Simulation summary

At the r²SCAN level, Pd2Ag5Au4 (#10) shows an electrons per atom (filled shells, Pd 4d) of 9.5, a band centre from the Fermi level (filled shells, Pd 4d) of -2.26 eV, an electrons per atom (filled shells, Ag 4d) of 9.9, a band centre from the Fermi level (filled shells, Ag 4d) of -4.54 eV, an electrons per atom (filled shells, Au 5d) of 9.8 and a band centre from the Fermi level (filled shells, Au 5d) of -4.23 eV.